First-principles data

[vdW-DF3-opt2] Ag1 Au2 Cu2 Ni3 [R3m]: calculated VBM–CBM gap = 0.00 eV